| compound | symmetry | theory | volume [Å³ per atom] |
|---|---|---|---|
| NiNb₄P | P4/mcc | r2SCAN | 16 |